DFT results

compound  space group  system  theory  N(E) within ~0.4 eV of EF [states/eV per atom]
AgAs2CuO2Th2  No. 115  -  DFT (r2SCAN)  0.029
BaGaPtSn2  No. 107  -  DFT-PBEsol  0.371
Cu2Ti  No. 191  -  hybrid DFT (HSE06)  0.502
In2AsP  P4/mmm  3 + 3 superlattice  hybrid DFT (HSE06)  0.385